LuSi (Cmcm, No. 63), 0.2 at.% Si-rich; RPBE + transition-state theory with r2SCAN vibrations (remark: the same calculation in r2SCAN missed its lab check on diffusion in compounds; a lower path may exist); local Arrhenius slope at 300 °C, as an activation energy, of the net-transport (not tracer) diffusivity of Lu in the b direction 2.28 eV; base-10 logarithm of the net-transport diffusion coefficient of lutetium along [010], as distinct from its tracer value, in cm²/s at 100 °C -35.9; base-10 logarithm of the net-transport diffusion coefficient of lutetium along [010], as distinct from its tracer value, in cm²/s at 300 °C -25.1; base-10 logarithm of the net-transport diffusion coefficient of lutetium along [010], as distinct from its tracer value, in cm²/s at 400 °C -22.2